Q: What does DFT-HSE06 give for germanium dioxide (GeO2) in I-42d, No. 122?
A: The lattice thermal conductivity in its best direction at 300 K by the Boltzmann equation in HSE06 is 11.19 W/(m K).

Q: What does DFT-r2SCAN give for Lu4SiSe3 in I4/mmm?
A: The density is 8.87 g/cm³, the energy above competing phases is -36 meV/atom, the cohesive energy is 5.34 eV/atom and the states at Fermi level is 0.30 per eV per atom.

Task: estimate the DFT-r2SCAN result for Pu2Si3 in Cmcm.
Answer: density 9.39 g/cm³, energy above competing phases -1 meV/atom, cohesive energy 4.74 eV/atom and states at Fermi level 0.48 per eV per atom
Experimentally, Pu2Si3 (pseudo-AlB2 type, P6/mmm) has a density of 8.77 g/cm³ (silicon vacancies on AlB2-type lattice, X-ray density).

Q: What does Boltzmann equation in the hybrid HSE06 give for α-CuVO3 (temperature: 300, grain: 20)?
A: The mean width of the phonons, as a share of their frequency, at 300 K by the Boltzmann equation in HSE06 is 14.22 %.

Task: estimate the r²SCAN+rVV10 result for the (10-1) surface of Hf2NiAs in P21/m (no spin).
Answer: surface energy 1.9 J/m2

Task: estimate the r²SCAN+rVV10 result for Sc5SbSe4 in R-3m, No. 166.
Answer: volume 21 Å³/atom

Task: estimate the DFT-HSE06 result for beta-chromium arsenate (remark: without scattering by spins).
Answer: lattice thermal conductivity along a at 300 K by the Boltzmann equation in HSE06 15.85 W/(m K), lattice thermal conductivity along b at 300 K by the Boltzmann equation in HSE06 16.32 W/(m K), lattice thermal conductivity along c at 300 K by the Boltzmann equation in HSE06 15.64 W/(m K), mean lattice thermal conductivity with one isotope of each element at 300 K by the Boltzmann equation in HSE06 16.01 W/(m K) and lattice thermal conductivity in its best direction at 300 K by the Boltzmann equation in HSE06 16.32 W/(m K)

Q: What does r²SCAN+rVV10 give for Y2Te3 in Fddd?
A: The volume is 35 Å³/atom.

Task: estimate the DFT-r2SCAN result for InTe5 in P-1, No. 2.
Answer: magnetic moment 0.0 μB/atom

Q: What does an optimally tuned hybrid (PBE-based) give for Sr6GaN5 in P63/mcm, No. 193?
A: The tuned share of exact exchange at short range is 15.4 % and the spread of the Wannier function that it's tuned on is 3.24 Å².

Task: estimate the r²SCAN, from the elastic constants result for Ca5ZnO6 in C2/m.
Answer: longitudinal sound speed of a polycrystal 7.53 km/s, shear sound speed of a polycrystal 4.27 km/s and Debye temperature from the elastic constants 599 K

Q: What does Meep, on r²SCAN give for YNb6Sn6 in P6/mmm, No. 191?
A: The wire-grid extinction ratio at 248 nm is 34.4 dB and the wire-grid transmittance at 248 nm is 46 %.

Q: What does DFT-r2SCAN give for LaGdO2(10-11) surface in R-3m, No. 166?
A: The work function is 2.6 eV.

Q: What does DFT-r2SCAN give for Sc4RhIn(3 3 1) surface in F-43m, No. 216?
A: The surface energy is 1.4 J/m2.

Task: estimate the r²SCAN+rVV10 result for Zn5In2Te8 in C2, No. 5 (temperature: 300).
Answer: lattice thermal conductivity in its best direction at 300 K by the Boltzmann equation in r2SCAN 5.36 W/(m K), mean lattice thermal conductivity with one isotope of each element at 300 K by the Boltzmann equation in r2SCAN 4.66 W/(m K), share of the heat-carrying phonons' scattering that is by four-phonon collisions at 300 K by the Boltzmann equation in r2SCAN 12.7 %, free path beyond which half of the heat is carried at 300 K by the Boltzmann equation in r2SCAN 106.3 nm, lattice thermal conductivity along a at 300 K by the Boltzmann equation in r2SCAN 5.10 W/(m K) and lattice thermal conductivity along b at 300 K by the Boltzmann equation in r2SCAN 3.35 W/(m K)

Q: What does Boltzmann equation in the hybrid HSE06 give for LiNi2O4 in Imma, No. 74 (remark: without scattering by spins)?
A: The ratio of the lattice thermal conductivity in HSE06 at 300 K in the best direction to that in the worst is 1.27, the lattice thermal conductivity in HSE06 at 300 K in the worst direction is 26.95 W/(m K) and the mean lattice thermal conductivity at 300 K by the Boltzmann equation in HSE06 is 29.70 W/(m K).

Task: estimate the DFT-HSE06 result for AgBiW2O8 in C2/m.
Answer: volume 14 Å³/atom

Q: What does PBEsol, with HSE06's band energies give for Nb3SBr4Cl3 in P3m1, No. 156 (carriers: electrons)?
A: The acoustic phonons' share of the electrons' resistance, to the nearest 5% is 0.00 % and the electrons' density-of-states mass on HSE06's bands is 5.83 mₑ.

Q: What does r²SCAN, with PBEsol+U's ε∞ give for Gd4Mo4O11 in Pbam, No. 55?
A: The highest vibration at Γ, with the longitudinal shift is 699 cm⁻¹.

Task: estimate the Meep, on PBEsol result for Ti5Ga3O in P63/mcm (gap: HSE06).
Answer: mask's difference in best focus between two pitches 7.0 nm and contrast of the mask's dense lines 93.3 %

Q: What does DFT-r2SCAN give for Ca4RhAu in C2/c, No. 15?
A: The magnetic moment is 0.0 μB/atom.

Q: What does Boltzmann equation in r²SCAN give for Bi3W2AsO12 in P1, No. 1?
A: The share of the lattice thermal conductivity that is tunnelling between modes at 300 K by the Boltzmann equation in r2SCAN is 19.88 %, the ratio of the best direction's lattice thermal conductivity to the worst's at 300 K by the Boltzmann equation in r2SCAN is 1.64, the lattice thermal conductivity in its worst direction at 300 K by the Boltzmann equation in r2SCAN is 1.56 W/(m K), the mean width of the phonons, as a share of their frequency, at 300 K by the Boltzmann equation in r2SCAN is 2.82 % and the mean lattice thermal conductivity at 300 K by the Boltzmann equation in r2SCAN is 2.16 W/(m K).

Q: What does DFT-r2SCAN give for Sr3Al2As4 in C2/c?
A: The lattice thermal conductivity in its best direction at 300 K by the Boltzmann equation in r2SCAN is 1.94 W/(m K).

Q: What does r²SCAN+rVV10, quasi-harmonic to first order give for Ge8Te7S in R3m, No. 160?
A: The mean linear thermal expansion at 300 K by r2SCAN is 13.6 10⁻⁶/K, the mean linear thermal expansion from 300 to 1000 K by r2SCAN is 13.7 10⁻⁶/K, the mean Grüneisen parameter at 300 K by r2SCAN is 0.94 and the thermal pressure coefficient at 300 K by r2SCAN is 1.43 MPa/K.

Task: estimate the DFT-r2SCAN result for Y2SiS(1 0 0) surface in I41/amd, No. 141.
Answer: work function 3.7 eV

Q: What does DFT-r2SCAN give for orthorhombic calcium metatantalate?
A: The lattice thermal conductivity in its best direction at 300 K by the Boltzmann equation in r2SCAN is 9.82 W/(m K).

Task: estimate the r²SCAN+rVV10 result for Sn2Si2O7 in P-1, No. 2.
Answer: formation energy -2.4 eV/atom

Q: What does DFT-r2SCAN give for HfPtGe in Pnma, No. 62?
A: The rise of the highest Raman-active line for 1% of linear compression is 13.8 cm⁻¹.

Task: estimate the HSE06 with spin-orbit coupling result for defect chalcopyrite ZnGa2Se4 in I-4.
Answer: density-of-states mass of the n side's electrons 0.21 mₑ and theoretical excess of its least direct gap over that gap 0.00 eV

Q: What does DFT-r2SCAN give for γ-silver tungstate?
A: The largest acousto-optic figure of merit for longitudinal sound is 23.55 10⁻¹⁵ s³/kg, the largest Brillouin figure n⁷p²/ρv is 339.4 10⁻⁹ m² s/kg, the change of the mean refractive index with pressure is 12.28 10⁻³ per GPa and the largest stress-optic coefficient is 33.96 per TPa.

Task: estimate the DFT-PBEsol result for L12 MnNi3.
Answer: phonon-limited resistivity at 300 K along the best direction 5.82 μΩ cm, mean spin polarisation of a current that phonons alone scatter 62 %, size of the mean spin polarisation of a current that phonons alone scatter 62 % and largest spin polarisation along any direction of a current that phonons alone scatter 62 %

Task: estimate the DFT-r2SCAN result for Pr2SbO2 in I4/mmm, No. 139.
Answer: contrast of the reflectance between polarisations at 555 nm 22 points